{"formula": "Si: the Si(001) surface with 1 B and 2 Si added, structure ac90ab", "xc": "r2SCAN meta-GGA", "energy difference ΔE with respect to the starting configuration [eV]": -0.67}